Calculations on the decomposition of surface-bound CH3CHI to surface-bound CH2CHI and hydrogen adatom on Cu(111) with rev-vdW-DF2 (remark: not checked against measurements) yield a ΔE of reaction with adsorbates at infinite separation of 0.65 eV.
With HSE06 on r2SCAN geometries, we obtain for an O atom (bonded to 3 In and 1 Ga at 1.93 to 2.26 Å) in amorphous In-Ga oxide (In:Ga = 2:1) (defect-free, quenched sample 3) (remark: such values missed their lab check; a learned potential made the glass) a ¹⁷O QCC (C_Q) of 2.97 MHz.
With optB88-vdW//rev-vdW-DF2, we obtain for the reaction Mo(CH2CHCH2)Cp(CO)2* → Mo(cyclo[CCHCHCHCH])(CH2CHCH2)(CO)2* + H* on Mo(110) precovered with 9.1 NH per nm² (in-plane cell area 1.75 nm²) (remark: the same calculation in rev-vdW-DF2 missed its lab check on clean surfaces' barriers; the layer has a lower arrangement that the search missed; the barrier may be too high, as the path starts above the reactants' lowest state; the layer rearranges into a higher form than its reference, and a lower one may exist) an activation energy from the adsorbed reactant of 2.56 eV, an E_a,app (from the gas-phase reactant) of -0.14 eV and a ΔΔE_TS (covered − clean, each vs. gas phase) of 3.67 eV.
Calculations on the dissociation of adsorbed Ru(CH2CHCHCH2)(CO)3 into adsorbed Ru(CH2CHCHCH)(CO)3 and H on O-precovered Ru(0001) (10.1 O atoms per nm²) (in-plane cell area 1.59 nm²) with RPBE//rev-vdW-DF2 (remark: a ligand is bound by another atom than usual; the reactant is unbound in this method, so this means little) yield an activation energy from the adsorbed reactant of 1.21 eV.
With rev-vdW-DF2//r2SCAN+rVV10, we obtain for the reaction HF(g) → HF(surface, split or whole) on initially bare tetragonal SrTiO3(001), SrO-ended, after adsorbing 5.0 HF per nm² (1.21 nm² cell) (remark: not checked against measurements; a rebuilt layer, which a real surface needn't reach) an average reaction energy from zero to this coverage of -1.86 eV and a mean energy of reaction for raising the coverage from 2.5 per nm² to this value of -1.64 eV.
Calculations on the reaction O(surface) + H2S(g) → S(surface) + H2O(g) on initially bare α-quartz SiO2(0001), closed by siloxane bridges, after replacing 7.0 O per nm² by S (surface area of 1.44 nm² per cell) with HSE06//r2SCAN+rVV10 (remark: not checked against measurements) yield an average reaction energy from zero to this coverage of 1.25 eV and a mean energy of reaction for raising the coverage from 4.9 per nm² to this value of 1.25 eV.
Calculations on Mo on Ta's site at the 1/2⟨111⟩ edge dislocation in Ta (Im-3m) (Burgers vector 1/2⟨111⟩, line along ⟨112⟩, glide plane (110), one defect per 8.0 Å of line) with DFT (PBEsol) (remark: the same calculation in r2SCAN missed its lab check) yield a defect–dislocation interaction energy, with attraction counted as positive of 0.11 eV.
Calculations on the reaction Si2H6* → 2 SiH3* on Co/Si-terminated CoSi(100) precovered with 3.2 Me-amd per nm² (1.56 nm² cell, Me-amd: N,N'-dimethylacetamidinate) with r2SCAN+rVV10//rev-vdW-DF2 (remark: the same calculation in rev-vdW-DF2 missed its lab check on clean surfaces' barriers; the layer has a lower arrangement that the search missed; the saddle has no imaginary mode on a rigid slab; the slab's lower magnetic state isn't used; the clean surface's cell may differ in width) yield a ΔΔE_TS (covered − clean, each vs. gas phase) of 1.08 eV.
Calculations on an O atom (bonded to 1 In and 3 Zn; 2.59 Å from the defect) at an O vacancy with one H 2.2 Å away (charge -1; as H on metal; the missing O was bonded to 2 In and 1 Zn; the metals nearest to the vacant site are Zn at 1.7 Å, In at 1.7 Å, In at 1.9 Å, Zn at 3.1 Å and Zn at 3.5 Å) in amorphous In-Zn oxide (In:Zn = 1:1) with DFT (r2SCAN) (remark: not checked against measurements; a learned potential made the glass; it may ionize in a larger cell; metals trap two of the electrons, and in HSE06 such forms are almost never as stable as charge +1; without the cell's charged background, about 0.2 eV higher per unit of positive charge; with the core hole its sign may differ) yield an initial-state O 1s core-level binding energy shift relative to the O average in the defect-free film of -0.05 eV and an initial-state contribution to the O 1s binding energy shift, referenced to the same atom with no defect present of -0.12 eV.
Calculations on TaBr5 on CH3-covered, Al-terminated Al3Ta(110) (CH3 coverage 7.2 nm⁻²) (in-plane cell area 1.4 nm²) with RPBE//rev-vdW-DF2 (remark: the same calculation in rev-vdW-DF2 missed its lab check on clean surfaces; an adsorbed state may be short-lived; the layer has a lower arrangement that the search missed) yield an adsorption energy ΔE_ads (exothermic negative) of 0.51 eV.
With r2SCAN+rVV10, we obtain for an O atom (in O3Ru; bonded to Ru, and to Si of the surface; O-Ru 2.10 Å, O-surface Si 1.58 Å) of reacted RuO4 (split into O3Ru (on Co and Si) and O (on Co and Si)) on bare CoSi2(111), ending in a Si-Co-Si trilayer (coverage 0.91 per nm²) (remark: other products may be lower) a Δz above the uppermost heavy atom of the adsorbate-free surface of 2.1 Å.
Calculations on a Si atom (bonded to 3 C and Cl) of intact adsorbed SiMe3Cl on clean α-Al2O3(1-102) (areal coverage of 0.82 per square nanometer) with r2SCAN+rVV10 (remark: at best metastable, as a reacted form is lower) yield a smallest bond length d(Si–C) of 1.85 Å, a maximum Si–C bond length of 1.86 Å, a Si–Cl bond length of 2.14 Å and a Δz above the uppermost heavy atom of the adsorbate-free surface of 3.1 Å.